Calculated properties

Q: What does HSE06-D3(BJ)//r2SCAN+rVV10 with a CCSD(T) cluster correction give for the etch step (*O)2SiF2 + H2O(g) → (*O)SiF2(OH) + *OH (H2O breaking the Si-O back bond; once the site has reacted with 1 HF) on low-cristobalite SiO2(101) with 4.9 NH2 per square nanometre (1.63 nm² surface cell) (remark: r2SCAN+rVV10 missed its lab check on barriers; the surface is metastable, as it has a lower form)?
A: The barrier height ΔE‡ above the adsorbed pre-reaction complex is 1.53 eV, the relative TS energy (separated reactants = 0) is 1.10 eV and the back-reaction barrier is 0.94 eV.

Q: What does HSE06 give for an unsaturated bond on a Si atom bonded to three other Si atoms, close to the interface of Al2O3 on Si(001) (0.9 Å into the Si from interface 1, the upper (001) face of Si against Al2O3, total charge +1, reaction: Si-H → bare Si + H in a nearby bond) (remark: one path at one site in one model; this method missed its lab check)?
A: The TS energy w.r.t. neutral passivated site + h⁺ at E_VBM(Si) is 1.82 eV.

Q: What does PBE0-D3(BJ)//ωB97X-D3(BJ) give for the reactant complex (RC) for the ligand-exchange reaction Hf(C2H5)2F2 + Zn(C2H5)2 → Hf(C2H5)3F + Zn(C2H5)F in the gas phase (spin-zero state) (remark: not checked against measurements)?
A: The enthalpy relative to the separated reactants at 298 K is -18.4 kJ mol⁻¹.

Task: estimate the rev-vdW-DF2 result for SiH2Cl2 adsorbed on Ni-terminated δ-Ni2Si(100) (axes b < a < c) precovered with 5.7 CO per nm² (1.05 nm² cell) (remark: this method missed its lab check on clean surfaces; the layer rearranges into a higher form than its reference, and a lower one may exist; an adsorbed state may be short-lived).
Answer: adsorption energy E_ads (negative = bound) -1.29 eV

Task: estimate the ωB97M-V//r2SCAN+rVV10 result for TaCl5 on Si(111) terminated by one Cl atom per surface Si atom (molecular adsorption, coverage 0.87 nm⁻²) (remark: not checked against measurements).
Answer: adsorption energy (negative if bound) -0.41 eV

Task: estimate the rev-vdW-DF2 result for the sublimation 1/2 Al2(tBu)4(CH5N2)2(s) → AlC9H23N2(g) (CH5N2 has SMILES CN[NH-]) (molecular crystal, space group P21/c, 4 formula units per primitive cell, hypothetical packing copied from the Ga analogue) (remark: this method missed its lab check on differences between like compounds; this functional's sublimation energies depend on the pseudopotentials).
Answer: static-lattice sublimation energy 168.2 kJ mol⁻¹ and molar enthalpy of sublimation at T = 298 K, taken as the electronic sublimation energy minus 2RT 163.3 kJ mol⁻¹

Q: What does r2SCAN+rVV10 give for the reaction Al-O + HBr → Al-Br + H-O of one molecule with one Al-O bond in amorphous-phase Al3O3N (at one 1.79 Å bond picked as typical, with the attacked Al bonded to 2 O and 2 N, and the leaving O to 3 Al at angles of 119° and 139° to the bond, in the product) (remark: a learned potential made the glass; other bonds change too; the molecule falls apart with no barrier)?
A: The distance between the attacked Al and the leaving O is 3.67 Å, the Al–Br_mol distance at the attacked Al is 2.33 Å, the distance between the Br of the molecule and the transferred H is 2.40 Å and the internuclear distance r from the migrating H to the leaving-group O is 0.99 Å.

Task: estimate the RPBE ΔSCF on r2SCAN+rVV10 geometries result for a surface Ti atom (bonded to 5 N, and to Br of the adsorbate; 0.1 Å above the adsorbate-free surface's top heavy atom; one of 2 alike) beside reacted Br2 (split into 2 × Br (on Ti)) on bare TiN(100) (coverage 0.86 per nm²) (remark: its lab check passed, but had no case like this; its calibration, in a metal, may not carry over; other products may be lower).
Answer: Ti 2p3/2 core-level binding energy relative to E_F (calibrated against one experimental peak) 455.16 eV

Task: estimate the r2SCAN result for the 96 O atoms in amorphous GaZnO_x (Ga/Zn = 2/1) (quenched sample no. 6, free of defects) (remark: not checked against measurements; a learned potential made the glass).
Answer: initial-state ΔBE(O 1s), avg. of the 45 atoms bonded to 2 Ga + 1 Zn vs. avg. of all O -0.09 eV, initial-state ΔBE(O 1s), avg. of the 6 atoms bonded to 2 Ga + 2 Zn vs. avg. of all O 0.23 eV, mean initial-state O 1s BE shift of the 24 atoms with 3 Ga nearest neighbors (vs. the overall O mean) 0.24 eV, initial-state ΔBE(O 1s), avg. of the 3 atoms bonded to 3 Ga + 1 Zn vs. avg. of all O 0.30 eV, initial-state ΔBE(O 1s), avg. of the 10 atoms bonded to 1 Ga + 2 Zn vs. avg. of all O -0.34 eV and initial-state ΔBE(O 1s), avg. of the 5 atoms bonded to 1 Ga + 3 Zn vs. avg. of all O 0.16 eV

Task: estimate the HSE06 on r2SCAN+rVV10 geometries result for a bilayer of GaSe-type GaInS2 (S-In-Ga-S from the bottom) on GaSe in AbbA CaaC stacking (registry given bottom first, anions in caps, strained to a shared lattice constant a) (remark: not checked against measurements).
Answer: highest valence-band energy minus the top-side vacuum energy, at 0.17 of the way from the Γ point to the K point -5.852 eV, wavefunction weight on layer 1 from the bottom at the valence band edge E_v 84 %, wavefunction weight on layer 2 from the bottom at the valence band edge E_v 16 %, E_CBM(Γ) − E_vac (top side) -3.886 eV, layer-projected weight of the conduction band minimum (CBM) on layer 1 from the bottom 5 % and layer-projected weight of the conduction band minimum (CBM) on layer 2 from the bottom 95 %

Task: estimate the PBEsol ΔSCF on r2SCAN+rVV10 geometries result for a Cl atom (bonded to Zr; one of 2 alike) of intact adsorbed ZrCl4 on AlN(0001), with three F for every four top Al atoms (coverage 1.00 per nm²) (remark: its lab check passed, but had no case like this; the slab has an unscreened polarization field; the slab's own field lowers the top's lines by roughly 0.55 eV against the substrate's; a bond of the surface opens).
Answer: Cl 2p3/2 binding energy (referenced to the vacuum level of the adsorbate-free surface, calibrated to one measured line) 204.92 eV

Q: What does r2SCAN give for an O atom (bonded to 2 Ga and 1 Zn; 3.93 Å from the defect) at interstitial H (charge -1; as a hydroxyl; nearest metals Ga at 2.5 Å, Zn at 2.6 Å, Ga at 2.7 Å, Zn at 2.8 Å and Ga at 3.0 Å) in amorphous GaZnO_x (Ga/Zn = 5/1) (remark: such values missed their lab check; a learned potential made the glass; metals trap two of the electrons)?
A: The nuclear quadrupole coupling constant C_Q of ¹⁷O is 3.94 MHz and the EFG asymmetry parameter η is 0.85.

Task: estimate the PBEsol on HSE06 geometries result for Co on the In site in bixbyite In2O3 (charge -1, spin 3/2, on the In site with 6 O at a mean 2.19 Å, about C2 symmetry, nucleus: In with 6 O at 2.15 to 2.21 Å, 3.33 Å from the atom with the most spin, mean of 2 alike).
Answer: quadrupolar coupling constant C_Q of ¹¹⁵In 143 MHz and atomic spin population (Voronoi partitioning) -0.002 electrons

Task: estimate the rev-vdW-DF2 result for HCOOH* dissociation to COOH* and H* on the Ir(211) surface with 1.6 preadsorbed EtCp ligands per nm² (surface cell area 1.82 nm²) (remark: not checked against measurements).
Answer: surface reaction energy ΔE, each adsorbate in its own cell -1.03 eV

Q: What does PBEsol + non-self-consistent spin-orbit coupling on rescaled r2SCAN geometries give for a free-standing 3.08 nm thick (001) film of Pt2Si (I4/mmm) (21 atomic planes, top and bottom surfaces terminated by silicon)?
A: The N(E_F) is 0.233 states/(eV atom).

Task: estimate the RPBE on r2SCAN+rVV10 geometries result for a shorted metal-ferroelectric-metal structure of Pca2_1 Hf0.5Zr0.5O2(001) with W(110) as top and bottom electrodes (8 cation planes thick, ordered alloy, bcc W strained to fit the film, abrupt single-domain model, polarization counted from cubic fluorite, with W in place of all the outermost cations and 1 O added for each outermost cation at its top interface, at the bottom electrode) (remark: the same calculation in r2SCAN+rVV10 missed its lab check; includes any change in the interface's bonding).
Answer: Φ_n(P away from electrode) − Φ_n(P toward electrode) -0.46 eV

Q: What does rev-vdW-DF2 give for an ordered monolayer of the amine C8H19N (R-NH2 → RNH2*, R = octyl) on clean Re(0001) (4.36 molecules/nm², 2 per cell)?
A: The total number of gauche linkages in the tails is 0 per cell, the avg. no. of bonds to substrate is 1 per molecule and the mean bonding distance between nitrogen in the molecule and rhenium in the surface is 2.33 Å.

Task: estimate the ωB97M-V//ωB97X-D3(BJ) result for the gas-phase ligand exchange Ga(C2H5)3 + SiH3N(CH3)2 → Ga(N(CH3)2)(C2H5)2 + SiH3CH2CH3 (remark: not checked against measurements).
Answer: 298 K activation enthalpy for the singlet channel measured from the separated-reactant asymptote 48.0 kJ mol⁻¹

Q: What does r2SCAN-D4//ωB97X-D3(BJ) give for gaseous BMe3(OMe2) (name: (dimethyl ether)trimethylboron) (remark: not checked against measurements)?
A: The vertical ionization energy is 9.20 eV and the adiabatic ionisation potential (AIP) is 8.05 eV.

Task: estimate the r2SCAN+rVV10 result for zinc-doped ZrO2 in the polar Pca2_1 phase, Zn on 3.12% of cation sites with compensating V_O on 1.56% of O sites ((001) thin film, in-plane biaxial strain 0%, one Zr31ZnO63 quasirandom supercell, homogeneous ferroelectric switching along the Pbcm path in which O²⁻ penetrates the cation planes) (remark: this method missed its lab check; real films switch at far lower fields).
Answer: ideal coercive field from the steepest point of the switching energy profile, forward 13.6 MV/cm and intrinsic coercive field for backward switching, from the steepest slope of the energy path 13.5 MV/cm

Q: What does LDA give for a bilayer of H-MoSTe (S-Mo-Te from the bottom) sliding from AbA BaB to AbA CbC stacking (sites lettered from the bottom, anions in capitals) (remark: not checked against measurements)?
A: The lattice parameter fixed to that of the isolated monolayer is 3.292 Å.

Q: What does RPBE//r2SCAN+rVV10 give for the etch step (*N)SiF3 + H(g) → *N• + SiHF3(g) (H• breaking the last Si-N back bond, from the Si side; once the site has reacted with 2 HF) on F/NH-terminated β-Si3N4(0001) (6.0 F/nm², 6.0 NH/nm²) (1.50 nm² surface cell) (remark: r2SCAN+rVV10 missed its lab check on barriers; a lower path may exist; semilocal DFT tends to lower or remove radicals' barriers)?
A: The barrier height ΔE‡ above the adsorbed pre-reaction complex is 0.40 eV, the relative TS energy (separated reactants = 0) is 0.48 eV, the reverse barrier height measured from the adsorbed product state is 0.68 eV and the effective barrier (largest energy rise from an earlier to a later state along the pathway, including desorption) is 0.48 eV.

Q: What does optB88-vdW//rev-vdW-DF2 give for CH3CHNH* dissociation to CH3CNH* + H* at the (111) surface of platinum (remark: the same calculation in rev-vdW-DF2 missed its lab check)?
A: The forward activation barrier from the adsorbed reactant is 0.70 eV and the apparent activation energy relative to the gas-phase reactant is -0.72 eV.

Q: What does r2SCAN give for cleavage on the (001) plane of Mo2C (Pbcn) (ζ-Fe2N structure, a < c < b, split atomic plane distributed over both halves, C outermost on each face) (remark: this cut was chosen for its relaxed work, and a flat one may break fewer bonds)?
A: The traction at a rigid opening displacement of 0.15 Å is 25.2 GPa, the traction at a rigid opening displacement of 0.3 Å is 40.3 GPa, the traction at a rigid opening displacement of 0.45 Å is 48.1 GPa, the traction at a rigid opening displacement of 0.6 Å is 50.6 GPa, the traction at a rigid opening displacement of 0.8 Å is 48.6 GPa and the traction at a rigid opening displacement of 1.05 Å is 41.5 GPa.

Q: What does B3LYP-D4/C-PCM give for the Ti(OH)2F-OTi(OH)3 cluster model of TiO2 at the second transition state of Ti–O cleavage by HF(aq) with H3O⁺(aq) (3 further explicit waters, etchant at 1 mol/L, its parts already together, a path on which the metal first binds the new group; at this point: Ti-O breaks)?
A: The Ti-O bond distance (bond to the leaving group) is 3.030 Å and the imaginary-mode frequency ν_i (magnitude) is 34 cm-1.

Task: estimate the r2SCAN (VASP) result for S on Al's site at the coherent twin boundary on (111) in Al (Fm-3m) (remark: this method missed its lab check; a lower structure may be missing).
Answer: Δγ per 1% of sites (dilute random solution estimate) -10.3 mJ/m²

Task: estimate the rev-vdW-DF2 result for an ordered monolayer of the phosphonic acid C8H19O3P (R-PO(OH)2 → RPO3H* + ½ H2, R = octyl) on pristine ZrN(100) (3.82 molecules/nm², 2 per cell) (remark: this kind of calculation missed its lab check).
Answer: molecular layer thickness, taken as the vertical distance from the uncoated surface's top atom to the layer's top atom, H not counted 10.1 Å

Q: What does r2SCAN give for an O vacancy near the interface of La-doped HfO2/SiO2 on Si(001) (4.8 Å into the amorphous HfO2 from interface 2, the first interface of SiO2 with HfO2, total charge 0, reaction: the O vacancy + H2 → 2 H on its cations) (remark: one path at one site in one model; not checked against measurements)?
A: The TS energy referenced to the separated reactants, neutral site and gas-phase H2 is 0.26 eV and the E_FS − E(site⁰) − E(H2, gas) is -2.04 eV.

Task: estimate the r2SCAN+rVV10 result for an individual V atom on the (100) surface of Cu.
Answer: d_min(adatom–Cu) at the lowest-energy adsorption site 2.52 Å, adatom height at the lowest-energy site, relative to the outermost atom of the clean surface 1.76 Å, q_Bader at the most stable adsorption site 0.70 e and abs(m_s) of the adatom from Hirshfeld partitioning, lowest-energy adsorption site 3.15 μB

Q: What does HSE06 give for Bi on the Te site in zinc-blende ZnTe (remark: spin-orbit coupling matters here, and is left out; not checked against measurements)?
A: The (+1/0) thermodynamic transition level above the valence band edge is 0.14 eV, the (+1/0) thermodynamic transition level below the conduction band edge is 2.19 eV, the (0/-1) thermodynamic transition level above the valence band edge is 0.56 eV and the (0/-1) thermodynamic transition level below the conduction band edge is 1.76 eV.

Task: estimate the HSE06 result for the complex formed by F on the O site and N on the O site in C-type Sc2O3 (ground-state structure at each charge state q) (remark: not checked against measurements).
Answer: defect relaxation volume for q = 0 3.5 Å³, biaxial strain coefficient of the defect formation energy ((001) plane, tensile positive), lowest value over all orientations, charge state 0 -47 meV/%, upper bound over defect orientations of the formation energy change per unit tensile biaxial strain in the (001) plane, defect charge 0 -42 meV/%, minimum ∂E_form/∂ε over orientations, uniaxial tension along [110] with lateral relaxation, charge state 0 -31 meV/% and maximum ∂E_form/∂ε over orientations, uniaxial tension along [110] with lateral relaxation, charge state 0 -4 meV/%

Q: What does LAK on r2SCAN geometries give for an O atom (bonded to 3 In and 2 Zn; 2.65 Å from the defect) at an O vacancy holding one H (charge -1; as H on metal; the missing O was bonded to 1 In and 3 Zn; nearest metals In at 1.6 Å, Zn at 2.0 Å, Zn at 2.0 Å, Zn at 2.2 Å and Zn at 3.1 Å) in In-Ga-Zn oxide (amorphous, 2:1:3 metal atomic ratio) (remark: such values missed their lab check; a learned potential made the glass; it may ionize in a larger cell; metals trap two of the electrons, and in HSE06 such forms are almost never as stable as charge +1)?
A: The nuclear quadrupole coupling constant C_Q of ¹⁷O is -2.42 MHz.